{"compound": "CoAgAl2 (110)", "space_group": "No. 123", "system": "8.1 Å slab", "method": "PET-OMat-S (machine-learned potential)", "surface energy [J m-2]": 1.3}
{"compound": "SiGeN2O (100)", "space_group": "No. 4", "system": "14.3 Å slab", "method": "DFT (LDA)", "surface energy [J m-2]": 1.9}
{"compound": "AgCuBr2", "space_group": "P3m1", "system": "(11-20) surface, 8.3 Å film", "method": "PET-OMat-S (machine-learned potential)", "surface energy [J m-2]": 0.0}
{"compound": "hexagonal close-packed potassium metal (0001)", "system": "15.6 Å slab", "method": "PET-OMAD-S (machine-learned potential)", "surface energy [J m-2]": 0.1, "observed": "K (Im-3m): mean surface energy = 0.12 J/m²"}
{"compound": "HfNb2VC4 (11-20)", "space_group": "No. 160", "system": "4.7 Å slab", "method": "DFT (r2SCAN)", "remark": "doubtful: it includes the strain energy of another functional's geometry", "surface energy [J m-2]": 3.4}
{"compound": "rock-salt calcium monoselenide (001)", "system": "8.8 Å slab", "method": "PET-MAD-S 1.6 (machine-learned potential)", "surface energy [J m-2]": 0.4}
{"compound": "CdHg2Se3 (11-20)", "space_group": "No. 156", "system": "8.7 Å slab", "method": "Stillinger-Weber (force field)", "surface energy [J m-2]": 0.6}
{"compound": "Ru2CoPtAl4 (110)", "space_group": "No. 123", "system": "10.5 Å slab", "method": "WC", "remark": "doubtful: it includes the strain energy of another functional's geometry", "surface energy [J m-2]": 2.2}
{"compound": "ZrTa2C3 (10-10)", "space_group": "No. 164", "system": "5.5 Å slab", "method": "PET-OMAD-S (machine-learned potential)", "surface energy [J m-2]": 4.0}
{"compound": "SrCd2Sb2", "space_group": "P-3m1", "system": "(11-20) surface, 7.1 Å film", "method": "DFT-PBEsol", "surface energy [J m-2]": 0.6}
{"compound": "rutile germanium oxide (110)", "space_group": "No. 136", "system": "12.5 Å slab", "method": "r2SCAN+D3(BJ)-ATM", "surface energy [J m-2]": 1.3}
{"compound": "Ga5PAs2Sb2 (11-20)", "space_group": "No. 160", "system": "6.2 Å slab", "method": "DFT-PBE", "remark": "doubtful: it includes the strain energy of another functional's geometry", "surface energy [J m-2]": 0.5}
{"compound": "CaCd2As2", "space_group": "P-3m1", "system": "(11-20) surface, 4.5 Å film", "method": "PW91", "remark": "doubtful: it includes the strain energy of another functional's geometry", "surface energy [J m-2]": 0.5}
{"compound": "Ti2Ni2In (100)", "space_group": "No. 136", "system": "6.8 Å slab", "method": "PET-OMAD-S (machine-learned potential)", "surface energy [J m-2]": 1.9}
{"compound": "TaWMo (010)", "space_group": "No. 38", "system": "9.0 Å slab", "method": "PET-OMAD-S (machine-learned potential)", "surface energy [J m-2]": 3.1}
{"compound": "TiPtSi2 (100)", "space_group": "No. 31", "system": "6.1 Å slab", "method": "PET-MAD-S 1.6 (machine-learned potential)", "surface energy [J m-2]": 1.3}